Simulation summary

| formula | case | theory | remark | result |
|---|---|---|---|---|
| polar orthorhombic HfO2 containing Sn on 3.12% of cation sites and uncompensated V_O on 1.56% of O sites | stress-free, one Hf31SnO63 SQS, homogeneous ferroelectric reversal along the tetragonal-mediated path | HSE06 on r2SCAN+rVV10 geometries | - | calculated electronic band gap (at the transition state) 4.21 eV |
| superlattice of alternating rutile TiO2 and SnO2 layers in the (001) orientation | 3 and 3 cation planes in turn, stress-free, space group Amm2 | GGA-PBEsol | not checked against measurements | calculated electronic band gap 1.94 eV |